{"formula": "N on O's site in amorphous InGaZnO4 of low density (5.24 g/cm³)", "case": "at an O site originally bonded to Ga at 1.82 Å, In at 2.15 Å, In at 2.19 Å", "xc": "HSE06 (relaxed in HSE06)", "remark": "a learned potential made the glass; not checked against measurements, and a related check on crystals missed; one site in one model", "reaction energy of filling the O vacancy (negative if favourable) (from ½N2, charge 0 when empty and -1 when filled, Fermi level at the conduction band minimum) [eV]": 0.50, "reaction energy of filling the O vacancy (negative if favourable) (from ½N2, charge +2 when empty and -1 when filled, Fermi level at the conduction band minimum) [eV]": -0.51}